Simulation summary

| Crystal | Symmetry | Case | Method | Remark | Result |
|---|---|---|---|---|---|
| Sc₅Al₂N₇ | C2/m | - | GGA-PBEsol | doubtful: the gap is so narrow that the bands may be inverted | electron band mass 0.26 m_e |
| RbSrFe₄As₄ | C2/m | constrained to the KSrFe₄As₄ lattice | rSCAN | - | density of states N(E) averaged over approximately E_F ± 0.2 eV 0.630 states/eV per atom; DOS spin polarization near E_F -13.85 %; maximum site-projected spin moment 2.279 μB |
| WP | P-6m2 | - | PET-OMat-S (machine-learned potential) | without LO-TO splitting | maximum zone-center phonon frequency (no LO-TO splitting) 390 cm-1 |
| zinc-blende GaAs | - | (001) plane strained biaxially by +3%, remaining dimensions unchanged | PBE+D3(BJ) | - | lowest zone-center optical phonon frequency (negative if imaginary) 257.6 cm-1 |
| HfPdSi₂ | Pmma | - | SevenNet-l3i5 (machine-learned potential) | without LO-TO splitting | maximum zone-center phonon frequency (no LO-TO splitting) 354 cm-1 |
| NbWMoSi₆ | Fmm2 | - | revTPSS | doubtful: it includes the strain energy of another functional's geometry | formation enthalpy -0.59 eV atom⁻¹ |
| ZrGe₂SiO₈ | C2 | biaxial ε_∥ = +3%, (001) plane | rigid-ion Morse (force field) | - | energy relative to the unstrained structure 2.806 meV/atom; mean in-plane stress σ_∥ (positive = tensile) 0.857 GPa |
| Mo4S3Se4Te | Pm | +1% uniaxial strain along [010] | LDA | - | calculated smallest direct gap 1.114 eV |